First-principles data

Compound; Space group; Method; Calculated energy band gap [eV]
tetragonal NaLa2Sb2Se2I; P4/nmm; r2SCAN+rVV10; 0.00
tetragonal potassium nickel phosphide (KNi4P3); P4/mmm; GGA-PBEsol; 0.00
PbTiGeO6; P21/c; r2SCAN+rVV10; 2.05
orthorhombic AsSeF; Pmn2_1; HSE; 2.58
monoclinic CuAlGe2N4; Pc; DD-r2SCANH with spin-orbit coupling; 2.70
K12Hg2BiTe5; R-3m; HSE; 1.76
tetragonal Cd5Sn3Ge2N10; I-4; HSE; 1.07
LiGdHg10Se4S8; Pc; HSE; 0.81